GGA-PBE gives the (110) surface of RhPtAl2 (space group P4/mmm) (4.4 Å film) an E_surf of 1.38 J/m².

rigid-ion Morse (force field) predicts that the monoclinic Al2GeO7Si (010) surface (space group Cm, #8) (film 11.8 angstroms in thickness) has an E_surf of 2.48 J/m².

MACE-MPA-0 (machine-learned potential) predicts that the tetragonal AlPt (110) surface (space group P4/mmm, #123) (film 13.5 angstroms in thickness) has an E_surf of 0.82 J/m².

PET-OMAD-S (machine-learned potential) gives the rhombohedral C2TaTi (10-10) surface (space group R-3m, #166) (film 3.6 angstroms in thickness) an E_surf of 3.20 J/m².

GGA-PBEsol gives the orthorhombic Bi2Ga3P (100) surface (space group Imm2, #44) (film 6.4 angstroms in thickness) an E_surf of 0.48 J/m².

r²SCAN predicts that the tetragonal GaN3Sc2 (001) surface (space group I4/mmm, #139) (film 19.7 angstroms in thickness) (remark: doubtful: it includes the strain energy of another functional's geometry) has an E_surf of 1.07 J/m².

GGA-PBE predicts that the (001) surface of Pd (space group Fm-3m) (3.9 Å film) (remark: doubtful: it includes the strain energy of another functional's geometry) has an E_surf of 1.52 J/m². Measurements on Pd (fcc, Fm-3m) find a mean surface energy of 2.1 J/m².

GGA-PBEsol gives the orthorhombic Ag3Sn (100) surface (space group Pmmn, #59) (film 7.2 angstroms in thickness) an E_surf of 0.80 J/m².

rigid-ion Morse (force field) gives the rutile germanium dioxide (100) surface (film 8.8 angstroms in thickness) an E_surf of 2.10 J/m².

revPBE predicts that the (110) surface of fcc Ir (space group Fm-3m) (6.8 Å film) (remark: doubtful: it includes the strain energy of another functional's geometry) has an E_surf of 2.64 J/m².

r²SCAN gives the (100) surface of Hf3Zr2TiN6 (space group C2/m) (4.7 Å film) (remark: doubtful: it includes the strain energy of another functional's geometry) an E_surf of 2.97 J/m².

PBE+D4 gives the alpha-cristobalite-like carbon dioxide (001) surface (space group P4_12_12, #92) (film 4.2 angstroms in thickness) (remark: doubtful: it includes the strain energy of another functional's geometry) an E_surf of -0.45 J/m².